First-principles data

[r²SCAN+rVV10] amorphous SiBCN with 8% H (modelled as Si28B24N54C8H10), one H2 molecule, at one cell's bottleneck, in a ring of 3 Si, 4 B, 1 C and 6 N atoms, centred 1.54 Å from the nearest atom of the undisturbed glass, closest contact H to H 1.79 Å (remark: not checked against measurements; the glass is a bond-switching model; for the intact gas, which may also react with the glass): barrier to permeation (highest point of the easiest path through the glass, relative to the free gas) = 0.60 eV, barrier to diffusion (highest point of the easiest path through the glass, relative to the lowest site) = 0.77 eV, zero-point correction to the barrier to permeation = 0.15 eV
[hybrid DFT (HSE06)] c-BP, H dopant on a P site, each chemical potential set to the energy per atom of the pure element (remark: not checked against measurements): formation energy with Fermi level in mid gap = 5.25 eV, most stable charge with Fermi level in mid gap = 0.00 e, formation energy with Fermi level at valence band top (charge +2) = 4.61 eV, formation energy with Fermi level at valence band top (charge +1) = 4.64 eV, formation energy with Fermi level at valence band top (charge 0) = 5.25 eV, formation energy with Fermi level at valence band top (charge -1) = 6.70 eV
[r²SCAN ΔSCF on HSE06 geometries] HfO2/SiO2 bilayer on (001)-oriented Si0.75Ge0.25 epitaxially strained to the Si lattice, Si atom (bonded to 1 H at 1.46 Å and 3 O at 1.61 to 1.62 Å; bonded to the added H; 2.9 Å into the amorphous SiO2 from the SiO2/HfO2 interface nearest the channel's upper face) at interstitial H (charge -1; 2.2 Å into the amorphous SiO2 from the Si0.75Ge0.25/SiO2 interface at the channel's upper face) in a stack (remark: atoms' shifts narrowly missed their lab check; one small model of the interface; the alloy is an ordered stand-in; includes a wider rearrangement of the stack; atoms move off their sites; the frozen core made Si's shifts 12% too large in test molecules; includes this model's interface dipole): core-level Si 2p binding-energy shift (relative to the mean line inside the Si0.75Ge0.25 without the defect) = 3.10 eV
[r²SCAN+rVV10] a single Si adatom on bare θ-TaN(0001), ending in Ta (remark: this method missed its lab check on barriers; the slab's magnetism may be an artefact): hopping diffusion barrier in the easiest direction = 0.316 eV
[r²SCAN+rVV10] freestanding (100)-oriented brookite (Pbca) TiO2 film 3 cation layers thick, 9.2 x 5.4 x 5.1 Å reference cell for hkl, uncovered surfaces (remark: the same calculation in HSE06 missed its lab check; the k-mesh can miss a band edge): ionisation energy (from the bulk band edge, face with the higher vacuum level) = 8.20 eV, ionisation energy (from the bulk band edge, face with the lower vacuum level) = 8.02 eV
[HISS] wurtzite GaN (space group P63mc), Li on Ga's site, net spin 1 μB at charge -1 and 0 μB at charge -2 (remark: such barriers missed their lab check, and real ones can be far lower): classical capture barrier from the configuration-coordinate curves (electron capture at charge -1) = 0.69 eV, Marcus capture barrier (electron capture at charge -1) = 0.72 eV, Marcus capture barrier (hole capture at charge -2) = 0.15 eV
[harmonic transition-state theory on optB88-vdW//rev-vdW-DF2] reaction Mo(PhMe)2* + O* → Mo(PhMe)* + cyclo[C(CH3)(O)CHCHCHCHCH]* on Mo(110) (remark: the same calculation in rev-vdW-DF2 missed its lab check on barriers; the path may rise further; only an estimate, as no saddle converged): log10 of the forward rate constant in s⁻¹ (200 °C, per site at unit coverages) = -0.9, log10 of the forward rate constant in s⁻¹ (300 °C, per site at unit coverages) = 1.3, log10 of the forward rate constant in s⁻¹ (400 °C, per site at unit coverages) = 2.8, log10 of the backward rate constant in s⁻¹ (300 °C, per site at unit coverages) = -9.7
[r²SCAN (VASP)] Si (space group Fd-3m), B substituting for Si at an intrinsic stacking fault (ISF) on (111), 0 charge state, dopant plus its carrier as at high doping levels, with respect to its bulk site (remark: not checked against measurements; may be wrong, to judge by measurements): site energy (0.4 Å from the fault's middle, in hexagonal stacking) = -0.006 eV, site energy (2.8 Å from the fault's middle, in hexagonal stacking) = -0.004 eV, site energy (3.6 Å from the fault's middle, in cubic stacking) = -0.035 eV, site energy (5.9 Å from the fault's middle, in cubic stacking) = -0.027 eV, site energy (9.8 Å from the fault's middle, in cubic stacking) = -0.004 eV